ωB97X-D3(BJ) predicts that the gas-phase reaction Ta(CH3)3Cl2 + N2H4 → Ta(NH2NH)(CH3)3Cl + HCl has a r(Ta–Cl) of the reacting bond in the first reactant of 2.33 Å, a MBO(Ta–Cl) for the reacting bond in the first reactant of 1.11, a Ta partial charge in the first reactant (Hirshfeld scheme) of 0.68 e, a bond distance d(H–N) (reactant 2, reacting bond) of 1.02 Å and a BO_Mayer(H–N) of the reacting bond in reactant 2 of 0.99.
ωB97X-D3(BJ) gives the gas-phase protonolysis TS for TaHCl4 + H2 → TaH2Cl3 + HCl (on the singlet potential energy surface) a r(Ta–Cl) for the bond being broken of 2.71 Å, a Ta-Cl Mayer bond order (breaking bond) of 0.44, a H···H distance (breaking bond) of 1.28 Å, a MBO(H–H) for the bond being broken of 0.16, a r_Ta–H (forming bond) of 1.81 Å and a Mayer's bond order for the nascent tantalum-hydrogen bond of 0.75.
ωB97X-D3(BJ) gives the product-side complex on the gas-phase ligand-exchange pathway from TaHCl4 + AlH3 to TaH2Cl3 + AlH2Cl (multiplicity = 1) a length of the Ta–Cl bond that is cleaved in the reaction of 4.22 Å, a Mayer bond index of the Ta-Cl bond that the reaction cleaves of 0.00, a length of the Al–H bond that is cleaved in the reaction of 1.72 Å, a Mayer bond index of the Al-H bond that the reaction cleaves of 0.40, a separation of the tantalum and hydrogen atoms between which the reaction forms a bond of 1.87 Å and a MBO of the Ta–H bond that forms in the reaction of 0.53.